DFT results

HSE run on BeMnAl2O6 (space group Pna21) finished: largest atom-resolved magnetic moment = 2.53 μ_B, Js = 0.00 T, energetic preference for ferromagnetism over the lowest-lying alternative ordering = -1 meV per magnetic atom
r²SCAN run on Fe3MnV4 (space group P-4m2), (112)-oriented surface finished: surface energy γ = 2.60 J m⁻²
r²SCAN run on InSc4N5 (space group R-3m) finished: heat of formation = -1.71 eV atom⁻¹
r²SCAN+rVV10 run on Tl2Sb2SeS3 (space group P-1), (001) surface finished: surface energy γ = 0.24 J m⁻²
HSE run on Fr2BiH (space group I4mm) finished: calculated energy band gap = 0.86 eV
PET-MAD, harmonic, on a structure that the potential relaxed and DFT didn't run on NbZrSi2 (space group P21/c) finished: lowest zone-center optical phonon frequency (MLIP, imaginary shown as negative) = 44 cm⁻¹, ω_max(Γ) (MLIP, no LO-TO splitting) = 426 cm⁻¹, lowest cell-doubling zone-boundary phonon frequency (MLIP, imaginary modes shown as negative) = 22 cm⁻¹, largest imaginary phonon frequency from a machine-learning potential (given as negative, 0 if none) = 0 cm⁻¹, MLIP maximum phonon frequency = 426 cm⁻¹, ⟨ωph⟩ (ML potential) = 239 cm⁻¹
r²SCAN run on CdAg2 (space group Cmcm), no spin finished: calculated energy band gap = 0.00 eV
r²SCAN run on CeNi (space group Fd-3m), no spin finished: mass density = 8.68 g/cm3, cohesion energy = 4.40 eV atom⁻¹, D(EF) = 2.306 per eV per atom
r²SCAN+rVV10 run on SbS2F6 (space group P21/c) finished: mass density = 3.70 g/cm3, energy above the lowest-energy combination of other phases = 5 meV per atom, cohesion energy = 3.47 eV atom⁻¹
r²SCAN+U run on Fe5NaO8 (space group P-3c1) finished: largest atom-resolved magnetic moment = 3.95 μ_B, Js = 0.00 T, energetic preference for ferromagnetism over the lowest-lying alternative ordering = -258 meV per magnetic atom
r²SCAN run on ScCuSrF6 (space group P1) finished: mass density = 4.21 g/cm3, energy above the lowest-energy combination of other phases = 74 meV per atom, cohesion energy = 5.22 eV atom⁻¹, D(EF) = 0.01 per eV per atom
r²SCAN+U run on FeCu4Ca2LiO8 (space group P-4m2) finished: heat of formation = -1.61 eV atom⁻¹
r²SCAN+rVV10 run on NiTe (space group P-3m1) finished: heat of formation = -0.15 eV atom⁻¹ [expt.: NiTe (NiAs type, P63/mmc): formation enthalpy -37.6 kJ/mol (298 K)]
r²SCANh run on RuCu3O4 (space group C2/m) (remark: the magnetic order is undecided) finished: largest atom-resolved magnetic moment = 1.15 μ_B, Js = 0.00 T, energetic preference for ferromagnetism over the lowest-lying alternative ordering = -54 meV per magnetic atom
r²SCAN run on CsCeC2N4 (space group C2/c) finished: modulus of rigidity = 9 GPa, modulus of elasticity = 25 GPa
r²SCAN+rVV10 run on SnHfCuO5 (space group Cmc21) finished: mass density = 8.41 g/cm3, energy above the lowest-energy combination of other phases = 172 meV per atom, cohesion energy = 5.78 eV atom⁻¹